With PET-OMat-S (machine-learned potential), we obtain for a zinc dopant on a gallium site in monoclinic La2Ni2Ga (space group C2/c) (1/6 substitution) a substitutional energy of 0.58 eV. With vdW-DF, we obtain for an iodine dopant on a sulfur site (site 2 of 2) in 3R-MoS2 (space group R3m) (1/32 substitution) (remark: doubtful: it includes the strain energy of another functional's geometry) a substitutional energy of 2.23 eV. Calculations on Sc substituting for Pb (site 2 of 2) in LiTlPb2O6 (space group R3) (1 in 8) with r2SCAN+rVV10 (remark: doubtful: it includes the strain energy of another functional's geometry) yield a substitutional energy of -5.15 eV. With PET-OMAD-S (machine-learned potential), we obtain for a copper dopant on a palladium site (site 2 of 3) in orthorhombic La2Pd4AuSb3 (space group C222) (1/12 substitution) (remark: doubtful: it relaxed to a cell whose proportions differ from the given one's by over 8%) a substitutional energy of 0.69 eV. Calculations on a molybdenum dopant on a ruthenium site in rutile RuO2 (1/8 substitution) with WC (remark: doubtful: it includes the strain energy of another functional's geometry) yield a substitutional energy of -2.39 eV. With vdW-DF-C09, we obtain for a lithium dopant on a copper site in orthorhombic CaLaCuTe3 (space group Cmcm) (1/6 substitution) (remark: doubtful: it includes the strain energy of another functional's geometry) a substitutional energy of -1.55 eV. Calculations on a tellurium dopant on a selenium site in tetragonal RbCo2Se2 (space group I4/mmm) (1/10 substitution) with PET-OMat-S (machine-learned potential) yield a substitutional energy of 0.54 eV. Calculations on a manganese dopant on a niobium site in L12 NbRu3 (1/8 substitution) with PET-OMat-S (machine-learned potential) yield a substitutional energy of 0.98 eV. With HSE06, we obtain for Hf substituting for Cu in Au3Cu (space group Pm-3m) (1 in 8) (remark: doubtful: it includes the strain energy of another functional's geometry) a substitutional energy of -1.05 eV. Calculations on Hf substituting for La (next to 6 La, 2 Mg and 6 Zn) in MgLa4Zn3 (space group Pmmm) (1 in 16) with vdW-DF3-opt1 (remark: doubtful: it includes the strain energy of another functional's geometry) yield a substitutional energy of 0.97 eV. With PBEsol, we obtain for a platinum dopant on an aluminum site (site 4 of 7) in monoclinic MoAl4 (space group Cm) (1/24 substitution) a substitutional energy of -0.91 eV. Calculations on a hafnium dopant on a vanadium site in tetragonal Ta2VSi2 (space group P4/mbm) (1/6 substitution) with BEEF-vdW yield a substitutional energy of -0.07 eV. With OFR2, we obtain for a tin dopant on a silicon site (6-fold site) in triclinic Fe3Al2Si3 (space group P-1) (1/12 substitution) (remark: doubtful: it includes the strain energy of another functional's geometry) a substitutional energy of 1.50 eV. With HSE06, we obtain for a cobalt dopant on a platinum site (site 3 of 3) in orthorhombic Sr2CaPt4Ga3 (space group C222) (1/12 substitution) a substitutional energy of 3.53 eV. Calculations on a zinc dopant on a mercury site (site 3 of 5) in triclinic CdHg5Te6 (space group P1) (1/10 substitution) with HSE06 (remark: doubtful: it includes the strain energy of another functional's geometry) yield a substitutional energy of -0.64 eV. Calculations on an oxygen dopant on an arsenic site (site 2 of 3) in rhombohedral In6PAs5 (space group R3) (1/20 substitution) with HSE06 (remark: doubtful: it includes the strain energy of another functional's geometry) yield a substitutional energy of -0.11 eV. With PET-OMat-S (machine-learned potential), we obtain for a tantalum dopant on a zirconium site in CrB-type ZrAl (space group Cmcm) (1/12 substitution) a substitutional energy of 0.65 eV. With HSE06, we obtain for Sb substituting for Sn in MgCd3Sn2O8 (space group Imm2) (1 in 4) (remark: doubtful: it includes the strain energy of another functional's geometry) a substitutional energy of 1.61 eV. Calculations on a lead dopant on a tin site in tetragonal Au4In2SnSb (space group I4/mmm) (1/4 substitution) with r2SCAN+SOC (remark: doubtful: it includes the strain energy of another functional's geometry) yield a substitutional energy of 0.23 eV. With r2SCAN, we obtain for an arsenic dopant on an antimony site in monoclinic Cu5Sb (space group C2/m) (1/6 substitution) a substitutional energy of -0.18 eV. Calculations on a cobalt dopant on a silicon site (site 4 of 5) in trigonal SiC (space group P3m1) (1/20 substitution) with r2SCAN yield a substitutional energy of 3.86 eV. With BLYP, we obtain for a gallium dopant on a chromium site in C15 NbCr2 (1/16 substitution) (remark: doubtful: it includes the strain energy of another functional's geometry) a substitutional energy of -0.32 eV. With PET-MAD-S 1.6 (machine-learned potential), we obtain for Au substituting for Ta (site 1 of 2) in 6R-TaSe2 (space group R3m) (1 in 8) (remark: doubtful: it includes the strain energy of another functional's geometry) a substitutional energy of 3.05 eV. With PET-OMat-S (machine-learned potential), we obtain for Ta substituting for Nb in TiNbWAl9 (space group Cm) (1 in 5) a substitutional energy of 0.39 eV. Calculations on a hafnium dopant on a niobium site in 2H-NbSe2 (1/8 substitution) with r2SCAN (remark: doubtful: it includes the strain energy of another functional's geometry) yield a substitutional energy of -0.84 eV. With WC, we obtain for C substituting for N (next to 1 Al and 3 Ga) in Ga3AlN2P2 (space group P3m1) (1 in 8) (remark: doubtful: it includes the strain energy of another functional's geometry) a substitutional energy of 2.07 eV. Calculations on a zirconium dopant on a scandium site in hexagonal ScTe (space group P63/mmc) (1/16 substitution) with PET-OMAD-S (machine-learned potential) yield a substitutional energy of 0.91 eV. With PBEsol, we obtain for a nickel dopant on a manganese site in monoclinic MnAu7 (space group C2/m) (1/4 substitution) a substitutional energy of 0.44 eV. With PET-OMat-S (machine-learned potential), we obtain for a bismuth dopant on a tellurium site (site 1 of 3) in trigonal Mo2V2S5Te3 (space group P3m1) (1/9 substitution) (remark: doubtful: it includes the strain energy of another functional's geometry) a substitutional energy of 1.01 eV. Calculations on a lead dopant on a tin site (site 1 of 2) in tetragonal MgZnSn2As4 (space group I-4) (1/10 substitution) with SevenNet-0 (machine-learned potential) yield a substitutional energy of 0.65 eV. With r2SCAN+rVV10, we obtain for Bi substituting for Sb (3-fold site) in YSb4Te7 (space group P-3m1) (1 in 12) (remark: doubtful: it includes the strain energy of another functional's geometry) a substitutional energy of -0.32 eV. Calculations on a tellurium dopant on an arsenic site (site 3 of 3) in monoclinic Al7N2As5 (space group Cm) (1/10 substitution) with vdW-DF-cx (remark: doubtful: it includes the strain energy of another functional's geometry) yield a substitutional energy of 0.51 eV.